Computed values

Task: estimate the r2SCAN+rVV10 result for GeSiTe₃ in P3̄1m (remark: metallic, and in good metals electrons carry most of the heat).
Answer: bulk/shear modulus ratio 2.37, longitudinal sound velocity v_L 2.95 km s⁻¹, shear sound velocity 1.53 km s⁻¹, mean sound speed 1.71 km s⁻¹, Debye temperature 166 K and minimum lattice thermal conductivity 0.35 W m⁻¹ K⁻¹